DFT results

Formula & System & Method & Remark & C_Q (e²qQ/h) of ¹⁷O [MHz] & EFG asymmetry parameter η \\
\hline
amorphous Ga2O3 & O atom (bonded to 3 Ga; 3.26 Å from the defect) at interstitial H (charge +1; as a hydroxyl; nearest metals Ga at 2.4 Å, Ga at 2.5 Å, Ga at 3.0 Å, Ga at 3.1 Å and Ga at 3.2 Å) & DFT (r2SCAN) & such values missed their lab check; a learned potential made the glass & 5.16 & 0.57 \\